DFT results

Crystal	Space group	System	Functional	Remark	Result
α-cristobalite SiO₂(101) slab with single (Q3) silanols at a coverage of 4.9 nm⁻²	-	surface O atom (bonded to H and Si, and to La of the adsorbate; donating an H bond to O; 0.1 Å above the adsorbate-free surface's top heavy atom) beside intact adsorbed La(iPrCp)3, adsorption density 0.61 nm⁻²	r²SCAN+rVV10	-	r(O-H) 0.97 angstrom; r(O-Si) 1.65 angstrom; distance from surface O to the bonded La atom of the adsorbate 2.66 angstrom; H···A contact length of the donated hydrogen bond (A = O) 2.24 angstrom
interstitial Co in amorphous GeO₂	-	net charge +2, mean of per-cell minimum-energy sites	r2SCAN meta-GGA	a learned potential made the glass	q_Bader(Co) 1.40 e; spin moment of the whole cell (N↑ − N↓) 3 Bohr magnetons
C2 adsorbed on Ru/Si-terminated CsCl-type RuSi(110) precovered with 12.3 Si per nm²	-	0.97 nm² cell	RPBE//rev-vdW-DF2	the same calculation in rev-vdW-DF2 missed its lab check on clean surfaces; the surface itself rearranges	formation energy relative to CH₄(g) and H₂(g) 4.42 eV; change in E_ads with respect to the pristine surface (positive = less strongly bound) -0.50 eV
bare GaSb(110)	-	reaction H2Se(g) → SeH* + H* (dissociative adsorption; SeH goes to the Ga atom and H to the Sb atom) at two bonded surface atoms (bare Ga and bare Sb), 1.58 nm² slab cell	transition-state theory on ωB97M-V//r²SCAN+rVV10	r2SCAN+rVV10 missed its lab check on barriers	log10 of the rate in s⁻¹ per unoccupied site for gas-phase reactant at 1 Torr crossing the barrier at 400 °C -0.3; log10 of the rate in s⁻¹ per unoccupied site for gas-phase reactant at 1 Torr crossing the barrier at 550 °C 0.2; log10 of the rate in s⁻¹ per unoccupied site for gas-phase reactant at 1 Torr crossing the barrier at 700 °C 0.6; lg(k/s⁻¹), adsorbed state → TS, at 400 °C 5.5; lg(k/s⁻¹), adsorbed state → TS, at 550 °C 6.8; lg(k/s⁻¹), adsorbed state → TS, at 700 °C 7.8
hydroxylated monoclinic ZrO2(-111), with 4.5 bridging OH per nm²	-	surface Zr atom (bonded to 6 O, and to C of the adsorbate; 1.6 Å below the adsorbate-free surface's top heavy atom) beside intact adsorbed pyrrole, coverage 0.75 per nm²	HSE06 ΔSCF on r²SCAN+rVV10 geometries	its lab check passed, but had no case like this; less sure for a transition metal in a compound	E_B(Zr 3d5/2) − E_B(substrate Zr 3d5/2) -0.24 eV
monoclinic hafnium oxide	P2₁/c, no. 14	complex formed by Mg replacing Hf and interstitial Cu, charge 0, spin 1/2, about C1 symmetry, nucleus: Cu with 4 O at 1.90 to 1.95 Å, 1 Mg at 2.46 Å and 1 Hf at 2.65 Å, part of the defect and with the most spin	PBEsol on HSE06 geometries	not checked against measurements	e²Qq/h for ⁶³Cu 17.6 MHz
Rh in place of one Pd atom 4.5 Å below the Pd(111) surface	-	-	RPBE on rescaled rev-vdW-DF2 geometries	the same calculation in rev-vdW-DF2 missed its lab check on pure metals	substitution energy of Rh for Pd relative to bulk Rh and bulk Pd 0.28 eV
bare GaN (101̄0) substrate	-	Si atom (bonded to 3 Cl and Si) of intact adsorbed Si2Cl6, adsorption density 1.01 nm⁻²	PBEsol ΔSCF on r²SCAN+rVV10 geometries	its lab check passed, but had no case like this; partly dissociated, with a bond stretched by over 18%; at best metastable, as a reacted form is lower	Si 2p3/2 binding energy (referenced to the vacuum level of the adsorbate-free surface, calibrated to one measured line) 107.58 eV
substitutional In on an Hf site near the amorphous HfO₂/amorphous In₃GaZn₂O₈ interface	-	at a depth of 0.0 Å in amorphous In₃GaZn₂O₈ from interface 1, 6-fold coordinated by O	HISS	one site in one model; involves a charge at which the stack's own anions bond to each other; the same calculation in HSE06 missed its lab check	thermodynamic charge-state transition energy (+1/-1) measured from the valence band top of amorphous In₃GaZn₂O₈ 1.63 eV
Al₀.₇₅Sc₀.₂₅N in the NaCl (B1) structure containing 4.17% calcium and 4.17% silicon on the metal sites	-	0 GPa, Al₃₂Sc₁₂Si₂Ca₂N₄₈ quasirandom supercell, single configuration	r2SCAN meta-GGA	the same calculation in r2SCAN+rVV10 missed its lab check	relative energy with respect to the wurtzite phase 246.7 meV per formula unit
hexagonal lanthanum oxide	-	complex formed by a native O interstitial and a native O interstitial, charge -2, at a 6-fold site of O, C1 symmetry, local vibrational mode: the 2nd highest of 6, mostly of atoms other than the defect's O and O	PBEsol at r²SCAN's lattice	its lab check passed, but had no case like this	harmonic frequency calculated in the 70-atom host supercell with one k-point 572 cm-1
bare Ru(0001)	-	ordered monolayer of the alkyne C12H5F17 (R-C≡CH → RCC* + ½ H2, R = 1H,1H,2H,2H-perfluorodecyl), 3.17 molecules per nm², 2 per cell	r²SCAN+rVV10 on rev-vdW-DF2 geometries	not checked against measurements	monolayer formation energy per molecule from the uncoated substrate and the vapor (negative values favorable) -3.63 eV; work function of the bare surface 5.18 eV